Simulation summary

reaction of MoCl4 gas with 2 HCHO gas to form solid molybdenum, 2 CO(g) and 4 HCl(g) / ωB97M-V with measured sublimation enthalpies (remark: this method missed its lab check) / enthalpy change of the reaction at 298 K: -0.54 eV
reaction Rh(acac)3(g) + 12 O2(g) → Rh(s) + 15 CO2(g) + 21/2 H2(g), acac: acetylacetonate / ωB97M-V with measured sublimation enthalpies (remark: this method missed its lab check) / enthalpy change of the reaction at 298 K: -48.54 eV
reaction Ir(MeCp)(chd)(g) + 9/4 CH3OH(g) → Ir(s) + 6 C2H4(g) + 9/4 CO(g), chd: 1,3-cyclohexadiene / ωB97M-V with measured sublimation enthalpies (remark: this method missed its lab check) / enthalpy change of the reaction at 298 K: 3.21 eV
reaction Ru(dmbd)(CO)3(g) + 3 O2(g) → Ru(s) + 9 CO(g) + 5 H2(g), dmbd: 2,3-dimethylbutadiene / CCSD(T) with measured sublimation enthalpies / enthalpy change of the reaction at 298 K: -5.75 eV
reaction Ru(Me-amd)2(CO)2(g) + 2 SiH3Cl(g) → RuSi(s) + 2 CH3NCCH2(g) + SiCl2(g) + 2 HCN(g) + 2 CO(g) + 6 H2(g), Me-amd: N,N'-dimethylacetamidinate / CCSD(T) with measured sublimation enthalpies and rev-vdW-DF2's formation energy of the solid / enthalpy change of the reaction at 298 K: 7.07 eV
reaction Ni(iPr-dad)2(g) + SiH3N(CH3)2(g) → NiSi(s) + CH3NCH2(g) + 10/3 CH3CCH(g) + 2 CH3CN(g) + 2 HCN(g) + 22/3 H2(g), iPr-dad: 1,4-diisopropyl-1,4-diazabutadiene / ωB97M-V with measured sublimation enthalpies and rev-vdW-DF2's formation energy of the solid (remark: this method missed its lab check) / enthalpy change of the reaction at 298 K: 11.14 eV
the reaction Ni(dmap)2(g) + 6 SiH2Cl2(g) → NiSi2(s) + 2 CH3N(CH3)CH2C(CH3)O(g) + 4 SiHCl3(g) + 5 H2(g), dmap: 1-dimethylamino-2-propoxide / ωB97M-V with measured sublimation enthalpies and rev-vdW-DF2's formation energy of the solid (remark: this method missed its lab check) / enthalpy change of the reaction at 298 K: -0.85 eV
reaction Ti(N(CH3)2)4(g) + 7 AlH3(N(CH3)3)(g) → Al3Ti(s) + 4 AlH2(N(CH3)2)(g) + 7 N(CH3)3(g) + 13/2 H2(g) / CCSD(T) with measured sublimation enthalpies and rev-vdW-DF2's formation energy of the solid / enthalpy change of the reaction at 298 K: 2.59 eV
reaction NbCp(CO)4(g) + Si2Cl6(g) + 23/6 H2(g) → NbSi2(s) + 5/3 CH3CCH(g) + 4 CO(g) + 6 HCl(g) / ωB97M(2) with measured sublimation enthalpies and rev-vdW-DF2's formation energy of the solid (remark: the same calculation in ωB97M-V missed its lab check) / enthalpy change of the reaction at 298 K: 6.97 eV
the reaction Co(Me-amd)2(g) + 2 SiH3N(CH3)2(g) → CoSi2(s) + HMe-amd(g) + CH3NCNCH3(g) + 2 HN(CH3)2(g) + 1/2 C2H4(g) + 2 H2(g), HMe-amd: N,N'-dimethylacetamidine, Me-amd: N,N'-dimethylacetamidinate / ωB97M-V with measured sublimation enthalpies and rev-vdW-DF2's formation energy of the solid (remark: this method missed its lab check) / enthalpy change of the reaction at 298 K: -0.52 eV
reaction Pt(CH3)2(CO)2(g) + 2 SiH3Cl(g) → PtSi(s) + SiCl2(g) + 2 CO(g) + 3 H2(g) + 2 CH3(g) / ωB97M(2) with measured sublimation enthalpies and rev-vdW-DF2's formation energy of the solid (remark: the same calculation in ωB97M-V missed its lab check) / enthalpy change of the reaction at 298 K: 3.31 eV